Simulation summary

Crystal & Symmetry & System & Theory & Remark & CBM depth below vacuum [eV] & expt. \\
\hline
AlGa$_{2}$P$_{2}$Sb (11$\bar{2}$0) & P3m1 & 6.1 Å thick film & PBEsol & - & 4.87 & - \\
SnPb$_{2}$Se$_{2}$Te (010) & Imm2 & 6.2 Å thick film & PBEsol & - & 3.35 & - \\
GeSb$_{2}$Se$_{4}$ & R3m & 2D sheet, 1-layer slab & rSCAN & doubtful & 4.75 & - \\
alpha-GeTe (11$\bar{2}$0) & - & 4.2 Å thick film & LDA & - & 4.44 & GeTe (R3m): electron affinity = 4.2 eV (2e+20 carriers per cm³, from Al-Al2O3-GeTe junction, tunnelling) \\
Al4P3As & Cm & (010) surface, 5.9 Å film & HSE06@PBE & - & 4.86 & - \\
Ga$_{3}$In$_{2}$As$_{4}$Sb (010) & Cm & 4.2 Å thick film & PBEsol & - & 3.70 & - \\
SnCs$_{2}$Br$_{2}$I$_{4}$ (110) & Imm2 & 13.7 Å thick film & PBE & - & 5.06 & - \\
SrInAl2Sb & P3m1 & (11-20) surface, 4.5 Å film & PBEsol & - & 3.47 & - \\
Al2PAs & Pmn21 & (110) surface, 3.4 Å film & r²SCAN & - & 2.93 & - \\
Ga2AlAs2Sb & I-4m2 & (100) surface, 8.4 Å film & PBEsol & - & 4.06 & - \\
alpha-Ga$_{2}$O$_{3}$ (0001) & R$\bar{3}$c & 4.5 Å thick film & LDA & - & 4.37 & Ga2O3 (β): electron affinity = 4 eV (bulk) \\
YKF$_{4}$ (11$\bar{2}$0) & R$\bar{3}$m & 5.9 Å thick film & LDA & - & 1.26 & - \\
layered hexagonal AlN (11$\bar{2}$0) & P6$_{3}$/mmc & 16.5 Å thick film & HSE06@PBE & - & 2.18 & AlN (wurtzite, P63mc): electron affinity = 1.9 eV (298 K) \\
GeSiO4 & Pmn21 & (100) surface, 8.3 Å film & PBE+D3(BJ) & - & 5.48 & - \\
ZrHfO$_{4}$ (010) & Pmmn & 3.6 Å thick film & PBE & - & 2.48 & - \\
W$_{2}$S$_{3}$Se & Pm & 2D sheet, 1-layer slab & HSE06@PBE & doubtful & 3.14 & - \\